| Crystal | Symmetry | System | Theory | Remark | Result |
|---|---|---|---|---|---|
| BaHfLaO6Sr | Cm, #8 | - | HSE06 hybrid DFT | doubtful: a missing or small moment may come from starting with too little spin, or none | density of electronic states g(E) within roughly 0.4 eV on either side of the Fermi level 0.729 states/eV per atom |
| HfIr2Zn | P4/mmm, #123 | - | DFT-LDA | - | lowest Γ-point phonon frequency excluding acoustic modes (imaginary reported as negative) 128.7 cm⁻¹ |
| GaNb2Ta | P4/mmm, #123 | - | DFT (PBEsol) | - | directionally averaged resistivity–mean free path product 15.84 10⁻¹⁶ Ω m²; basal-plane resistivity scaling figure of merit (ρ_0λ) 17.80 10⁻¹⁶ Ω m²; c-axis resistivity–mean free path product 12.98 10⁻¹⁶ Ω m²; Poisson's ratio (Voigt–Reuss–Hill average) 0.303; polycrystalline longitudinal sound velocity 5.262 km/s; transverse sound velocity v_t of the polycrystalline aggregate 2.796 km/s |
| Sc3NiCu2 | Cmmm | at 2 GPa | r2SCAN meta-GGA | - | longest Ni bond length in the first coordination shell 2.763 Å; volume strain ε_V -1.873 % |